| crystal | space group | system | theory | fractional contribution of the wave-like channel to κ_ph at T = 300 K from the BTE using a machine-learning potential (MLP) [%] | proportion of heat-carrying phonon scattering due to 4-phonon interactions at 300 K (Peierls-Boltzmann equation, machine-learning force field) [%] | κ-weighted median phonon MFP (MLIP, BTE, 300 K) [nm] | a-axis lattice thermal conductivity at 300 K (BTE, machine-learned potential) [W m-1 K-1] | κ_L along b at 300 K (BTE, MLIP) [W m-1 K-1] | lattice thermal conductivity along the c axis at 300 K (BTE, MLIP) [W m-1 K-1] |
|---|---|---|---|---|---|---|---|---|---|
| V₂SbAsO₁₀ | P4̄ | temperature: 300 | Boltzmann equation in PET-MAD, on a structure that the potential relaxed and DFT didn't | 14.91 | 11.2 | 11.8 | 3.47 | 3.47 | 1.12 |
| HgCd₃Sb₃As₂P₃ | P2₁ | temperature: 300 | Boltzmann equation in PET-MAD, on a structure that the potential relaxed and DFT didn't | 9.08 | 11.7 | 61.2 | 1.01 | 0.88 | 1.08 |
| mercury ruthenium oxide HgRu₂O₆ | P3̄1m | temperature: 300 | Boltzmann equation in PET-MAD, on a structure that the potential relaxed and DFT didn't | 7.26 | 9.2 | 8.5 | 4.62 | 4.62 | 2.11 |
| Y₂CTe | R3̄m | temperature: 300 | Boltzmann equation in PET-MAD, on a structure that the potential relaxed and DFT didn't | 1.57 | 7.6 | 20.4 | 5.29 | 5.29 | 8.26 |
| CaDy2Ta2WN6 | Cmcm | temperature: 300 | Boltzmann equation in PET-OMat, on a structure that the potential relaxed and DFT didn't | 0.66 | 5.2 | 85.5 | 21.69 | 25.78 | 18.36 |
| Li₃YZr₃Ni₄In₃Bi | R3m | temperature: 300 | Boltzmann equation in PET-OMat, on a structure that the potential relaxed and DFT didn't | 3.43 | 5.6 | 33.6 | 4.03 | 4.03 | 4.13 |
| yttrium scandium gallium oxide Y₂ScGa₃O₉ | P6₃cm | temperature: 300 | Boltzmann equation in PET-MAD, on a structure that the potential relaxed and DFT didn't | 5.28 | 5.5 | 75.6 | 8.91 | 8.91 | 13.85 |
| samarium iridium oxide Sm₅Ir₂O₁₂ | I4₁/a | temperature: 300 | Boltzmann equation in PET-OMat, on a structure that the potential relaxed and DFT didn't | 64.27 | 10.5 | 6.7 | 0.91 | 0.91 | 0.85 |
| Ba₃SiO₅ | I4/mcm | temperature: 300 | Boltzmann equation in PET-MAD, on a structure that the potential relaxed and DFT didn't | 21.47 | 16.9 | 3.4 | 2.03 | 2.03 | 1.71 |
| Cs4BiSb3 | P21 | temperature: 300 | Boltzmann equation in PET-MAD, on a structure that the potential relaxed and DFT didn't | 33.74 | 20.7 | 4.7 | 0.29 | 0.18 | 0.14 |
| KTlAl2O4 | Pbca | temperature: 300 | Boltzmann equation in PET-MAD, on a structure that the potential relaxed and DFT didn't | 58.94 | 15.1 | 1.2 | 1.29 | 1.93 | 1.57 |
| Rb₂WSeO₆ | Pnma | temperature: 300 | Boltzmann equation in PET-MAD, on a structure that the potential relaxed and DFT didn't | 31.10 | 16.2 | 2.0 | 1.77 | 0.47 | 0.46 |
| Cs₃AsTe₃ | C2/c | temperature: 300 | Boltzmann equation in PET-MAD, on a structure that the potential relaxed and DFT didn't | 55.06 | 16.4 | 4.0 | 0.20 | 0.16 | 0.21 |
| PbLaY₃Si₃O₁₃ | P6₃ | temperature: 300 | Boltzmann equation in PET-MAD, on a structure that the potential relaxed and DFT didn't | 31.87 | 6.4 | 14.5 | 1.42 | 1.42 | 2.44 |
| TaBO₄ | I4₁/amd | temperature: 300 | Boltzmann equation in PET-MAD, on a structure that the potential relaxed and DFT didn't | 1.00 | 3.0 | 174.6 | 37.39 | 37.39 | 46.46 |
| potassium zinc aluminum arsenide KZnAlAs₂ | I4̄m2 | temperature: 300 | Boltzmann equation in PET-MAD, on a structure that the potential relaxed and DFT didn't | 2.50 | 17.6 | 21.9 | 4.38 | 4.38 | 1.08 |
| magnesium zinc oxide MgZn₂O₃ | Cmc2₁ | temperature: 300 | Boltzmann equation in PET-MAD, on a structure that the potential relaxed and DFT didn't | 0.82 | 7.3 | 98.4 | 32.97 | 19.02 | 34.13 |
| molybdenum oxide Mo₂O₃ | R3̄c | temperature: 300, grain: 20 | Boltzmann equation in PET-OMat, on a structure that the potential relaxed and DFT didn't | 0.67 | 2.0 | 176.7 | 34.13 | 34.13 | 34.25 |
| Cs5SiAs3 | P-62m | temperature: 300 | Boltzmann equation in PET-MAD, on a structure that the potential relaxed and DFT didn't | 15.50 | 25.5 | 8.2 | 0.33 | 0.33 | 0.61 |
| lutetium titanium oxide Lu₄Ti₃O₁₂ | P1 | temperature: 300 | Boltzmann equation in PET-MAD, on a structure that the potential relaxed and DFT didn't | 15.74 | 6.1 | 33.6 | 4.09 | 4.31 | 3.44 |
| CsBa4Sn2Sb3O16 | P4/mmm | temperature: 300 | Boltzmann equation in PET-MAD, on a structure that the potential relaxed and DFT didn't | 14.27 | 9.1 | 5.8 | 4.33 | 4.33 | 0.55 |
| Pb₃LaP₃Se₃S₉ | R3c | temperature: 300 | Boltzmann equation in PET-MAD, on a structure that the potential relaxed and DFT didn't | 30.43 | 9.5 | 23.7 | 0.43 | 0.43 | 0.49 |
| copper mercury gallium telluride CuHg₂GaTe₄ | I4̄2m | temperature: 300 | Boltzmann equation in PET-MAD, on a structure that the potential relaxed and DFT didn't | 5.03 | 27.1 | 30.1 | 1.73 | 1.73 | 1.12 |
| lithium barium tungsten oxide Li₂BaW₂O₈ | P2₁/c | temperature: 300 | Boltzmann equation in PET-MAD, on a structure that the potential relaxed and DFT didn't | 40.78 | 24.9 | 10.9 | 0.91 | 0.69 | 0.80 |
| KNiAlP₂O₈ | R3 | temperature: 300 | Boltzmann equation in PET-OMat, on a structure that the potential relaxed and DFT didn't | 17.61 | 11.0 | 4.0 | 2.43 | 2.43 | 0.42 |
| Ru2ZrGe | Fm-3m | temperature: 300 | Boltzmann equation in PET-OMAD, on a structure that the potential relaxed and DFT didn't | 0.85 | 11.7 | 24.6 | 21.38 | 21.38 | 21.38 |
| NiMnO3 | R-3 | temperature: 300 | Boltzmann equation in PET-OMat, on a structure that the potential relaxed and DFT didn't | 1.00 | 4.0 | 70.2 | 19.98 | 19.98 | 17.95 |
| PtSnSe | Pca21 | temperature: 300 | Boltzmann equation in PET-MAD, on a structure that the potential relaxed and DFT didn't | 0.66 | 2.8 | 116.2 | 12.33 | 10.55 | 12.29 |
| Pb₃BiNiNb₃O₁₃ | Cc | temperature: 300 | Boltzmann equation in PET-OMat, on a structure that the potential relaxed and DFT didn't | 65.79 | 15.0 | 3.3 | 0.85 | 1.01 | 0.86 |
| CaPd3O6 | Cmmm | temperature: 300 | Boltzmann equation in PET-MAD, on a structure that the potential relaxed and DFT didn't | 0.84 | 5.3 | 122.3 | 31.09 | 24.69 | 35.41 |
| Be₂Ge₅N₈ | Pnma | temperature: 300 | Boltzmann equation in PET-MAD, on a structure that the potential relaxed and DFT didn't | 0.53 | 1.3 | 155.9 | 48.96 | 42.27 | 30.28 |
| cesium rubidium zirconium telluride CsRbZrTe₃ | P2₁/c | temperature: 300 | Boltzmann equation in PET-MAD, on a structure that the potential relaxed and DFT didn't | 33.65 | 11.0 | 5.4 | 0.37 | 0.26 | 0.72 |